DFT (r2SCAN) gives C migration by the interstitial mechanism in Ti [P63/mmc] (at the highest saddle for diffusion in three dimensions, C next to 6 Ti) a minimum C-Ti distance of 1.99 angstrom, a separation of the carbon atom from the closest ideal C-neighboring titanium lattice site of 1.53 angstrom and a jump length of C of 1.66 angstrom.